First-principles data

Task: estimate the RPBE result for interstitial H at the coincidence interface of Si-terminated CoSi2(111) with N-terminated wurtzite AlN(000-1) (one solute atom per 1.10 nm², matched at 9:13 surface cells, rotated by 13.9°, AlN strained by 0.7% and 0.7%) (remark: not checked against measurements; an idealized interface, with no sites tried inside the AlN).
Answer: segregation energy from an interstitial site in bulk CoSi2 (negative if bound) (most stable site) -1.29 eV

Q: What does PBEsol give for interstitial F at the Σ5 (310)[001] symmetric tilt grain boundary in fluorite CoSi2 (one solute atom per 0.89 nm²) (remark: not checked against measurements)?
A: The segregation energy from an interstitial site in bulk CoSi2 (negative if bound) (most stable site) is -2.51 eV.

Task: estimate the r2SCAN result for interstitial O at the coincidence interface of Si-terminated CoSi2(111) with bcc Ta(110) (one solute atom per 1.22 nm², matched at 5:8 surface cells, rotated by 24.7°, Ta strained by 0.5% and -1.5%) (remark: not checked against measurements; an idealized interface, with no sites tried inside the Ta).
Answer: segregation energy from an interstitial site in bulk CoSi2 (negative if bound) (most stable site) -2.86 eV

Q: What does PBEsol give for interstitial N at the coincidence interface of Si-terminated CoSi2(111) with β-Si3N4(0001) (one solute atom per 0.49 nm², matched at 4:1 surface cells, rotated by 0°, Si3N4 strained by -1.2% and -1.2%) (remark: not checked against measurements; an idealized interface, with no sites tried inside the Si3N4)?
A: The segregation energy from an interstitial site in bulk CoSi2 (negative if bound) (most stable site) is -1.67 eV.

Q: What does RPBE give for interstitial F at the Si-terminated CoSi2(111)/N-terminated WC-type TaN(0001) coincidence interface (one solute atom per 0.86 nm², matched at 7:12 surface cells, rotated by 10.9°, TaN strained by -2.2% and -2.2%) (remark: not checked against measurements; an idealized interface, with no sites tried inside the TaN; a lower structure may exist; the clean interface may be only metastable)?
A: The segregation energy from an interstitial site in bulk CoSi2 (negative if bound) (most stable site) is -2.94 eV.